{"formula": "Si vacancy with added 3 H near the interface of pseudomorphic Si0.75Ge0.25 on Si(001)", "case": "Si side of interface 1, d = 3.4 Å", "xc": "r²SCAN", "remark": "one site in one model; a nearby site is lower; a lower state of another sort isn't counted; not checked against measurements", "binding energy (positive if bound) relative to 3 separate atoms of interstitial H 6.8 Å into the Si (Fermi level at the VBM of Si0.75Ge0.25) [eV]": 6.14}